1. reaction CF3CF2CHF2(g) + e⁻ → CHF2CFCF3⁺(g) + F(g) + 2e⁻, parent molecule: 1,1,1,2,2,3,3-heptafluoropropane: ωB97M-V//ωB97X-D3(BJ) 0 K thermochemical limit for the reaction 14.63 eV
2. gas-phase dissociative electron attachment e⁻ + GeCl3(NHMe) → GeCl3⁻ + NHMe: B2GP-PLYP-D3(BJ)//ωB97X-D3(BJ) (remark: not checked against measurements) 0 K thermochemical limit for the reaction -0.45 eV
3. the gas-phase ion-pair formation e⁻ + BOBr → BBr⁺ + O⁻ + e⁻: CCSD(T)//ωB97X-D3(BJ) (remark: not checked against measurements) 0 K thermochemical limit for the reaction 16.51 eV
4. the gas-phase dissociative ionization e⁻ + SnH2Et2 → SnHEt2⁺ + H + 2 e⁻: B2GP-PLYP-D3(BJ)//ωB97X-D3(BJ) (remark: not checked against measurements) 0 K thermochemical limit for the reaction 9.61 eV
5. gas-phase dissociative ionization e⁻ + APTES → Si(OEt)3 + NH2CH2CH2CH2⁺ (rearranged) + 2 e⁻, parent molecule: (3-aminopropyl)triethoxysilane: r2SCAN-D4//ωB97X-D3(BJ) (remark: not checked against measurements) 0 K thermochemical limit for the reaction 9.65 eV
6. gas-phase dissociative ionization e⁻ + Se(OH)(OMe) → Se(OMe)⁺ + OH + 2 e⁻: r2SCAN-D4//ωB97X-D3(BJ) (remark: not checked against measurements) 0 K thermochemical limit for the reaction 11.43 eV
7. gas-phase dissociative electron attachment e⁻ + AlMe2F → AlMeF + CH3⁻: CCSD(T)//ωB97X-D3(BJ) (remark: not checked against measurements) 0 K thermochemical limit for the reaction 3.51 eV
8. the gas-phase dissociative electron attachment e⁻ + TeOF3 → TeF3⁻ + O: CCSD(T)//ωB97X-D3(BJ) (remark: not checked against measurements) 0 K thermochemical limit for the reaction -0.02 eV